We ran r²SCAN+rVV10 on Cs3Rb2InCl6 (space group C2/m) and found that its hole mass (along b) is 2.3 m_e and its hole mass (along c) is 3.9 m_e. When C8H4BrNO3 (space group Pna2_1) is calculated with r²SCAN+rVV10, the hole mass (along c) is 3.6 m_e. We ran r²SCAN+rVV10 on CsSrSmBr6 (space group P-31c) and found that its hole mass (in the ab plane) is 11 m_e and its hole mass (along c) is 2.7 m_e. When Na2GeP2 (space group Ibam) is calculated with r²SCAN, the hole mass (along c) is 0.98 m_e, the hole mass (along a) is 1.2 m_e and the hole mass (along b) is 9.8 m_e. When C2H6Cd (space group P21/c) is calculated with r²SCAN+rVV10, the hole mass (at 4° from [101]) is 1.1 m_e, the hole mass (along b) is 1.5 m_e and the hole mass (at 13° from [10−1]) is 4.4 m_e. When Na3BN2 (space group P2_1/c) is calculated with r²SCAN, the hole mass (at 7° from c) is 2.9 m_e, the hole mass (at 7° from the normal to the bc plane) is 4.3 m_e and the hole mass (along b) is 6.0 m_e. We ran r²SCAN+U on AlVO3 (space group P-1) and found that its hole mass (at 38° from the normal to the ac plane) is 3.9 m_e and its hole mass (at 26° from the normal to the bc plane) is 11 m_e. When Ga3Am(BO3)4 (space group C2) is calculated with r²SCAN, the hole mass (along a) is 29 m_e. When Cu5ScS4 (space group Immm) is calculated with r²SCAN, the hole mass (along a) is 0.18 m_e, the hole mass (along b) is 1.1 m_e and the hole mass (along c) is 3.0 m_e. We ran r²SCAN on OsOF3 (space group P212121) and found that its hole mass (along b) is 0.30 m_e and its hole mass (along c) is 9.4 m_e. We ran r²SCAN+rVV10 on K3Na2AuP2 (space group P6_3/mmc) and found that its hole mass (in the ab plane) is 2.8 m_e and its hole mass (along c) is 2.1 m_e. When K3Pm2AcSe6 (space group C2/m) is calculated with r²SCAN+rVV10, the hole mass (along a) is 0.67 m_e, the hole mass (along b) is 0.68 m_e and the hole mass (normal to the ab plane) is 2.8 m_e. When BaAs (space group P-62m) is calculated with r²SCAN+rVV10, the hole mass (in the ab plane) is 2.1 m_e and the hole mass (along c) is 0.72 m_e. We ran r²SCAN on KLi2As (space group Pmmn) and found that its hole mass (along a) is 0.24 m_e, its hole mass (along b) is 0.97 m_e and its hole mass (along c) is 22 m_e. When Cs2CuHgF6 (space group I4/mmm) is calculated with r²SCAN, the hole mass (in the ab plane) is 4.8 m_e and the hole mass (along c) is 3.1 m_e. When RbH2SBr (space group Pmma) is calculated with r²SCAN+rVV10, the hole mass (along c) is 1.1 m_e, the hole mass (along b) is 1.6 m_e and the hole mass (along a) is 8.0 m_e. When Cr(Se2O5)(HSeO3) (space group Pnma) is calculated with r²SCAN+U, the hole mass (along a) is 2.4 m_e and the hole mass (along c) is 3.3 m_e. We ran r²SCAN on Li3Dy2ErS6 (space group C2/m) and found that its hole mass (normal to the ab plane) is 0.45 m_e, its hole mass (along a) is 2.2 m_e and its hole mass (along b) is 2.2 m_e. When NaTlBeF4 (space group P2_1/m) is calculated with r²SCAN+rVV10, the hole mass (along b) is 0.99 m_e, the hole mass (at 13° from c) is 4.3 m_e and the hole mass (at 13° from the normal to the bc plane) is 4.7 m_e. When Li4OsTcO6 (space group C2) is calculated with r²SCAN, the hole mass (along b) is 19 m_e and the hole mass (at 14° from the normal to the ab plane) is 27 m_e. When Rb2NaTlP2 (space group Ibam) is calculated with r²SCAN+rVV10, the hole mass (along a) is 0.49 m_e, the hole mass (along c) is 1.1 m_e and the hole mass (along b) is 6.2 m_e. When SrAlH4I (space group C2/m) is calculated with r²SCAN, the hole mass (at 5° from [101]) is 0.62 m_e, the hole mass (along b) is 5.9 m_e and the hole mass (at 31° from [10−1]) is 7.5 m_e. We ran r²SCAN on orthorhombic CaTiO3 (space group Pnma) and found that its hole mass (along c) is 2.8 m_e, its hole mass (along a) is 3.4 m_e and its hole mass (along b) is 3.7 m_e. We ran r²SCAN+rVV10 on C4H17N8O4PS2 (space group P-1) and found that its hole mass (along b) is 8.7 m_e and its hole mass (at 6° from a) is 24 m_e.